DFT results

With r²SCAN, we obtain for an O atom (bonded to 1 In and 3 Zn; 3.24 Å from the defect) at an O vacancy holding one H (charge +1; as H on metal; the missing O was bonded to 4 Zn; nearest metals Zn at 1.9 Å, Zn at 1.9 Å, Zn at 2.4 Å, Zn at 3.1 Å and Zn at 3.2 Å) in amorphous indium zinc oxide with an atomic In:Zn ratio of 1:2 (remark: not checked against measurements; a learned potential made the glass; without the cell's charged background, about 0.2 eV higher per unit of positive charge; with the core hole its sign may differ) an O 1s binding energy shift in the initial-state approximation, relative to the O mean in the pristine film of -0.22 eV and a change in the atom's initial-state O 1s binding energy on introducing the defect of 0.10 eV.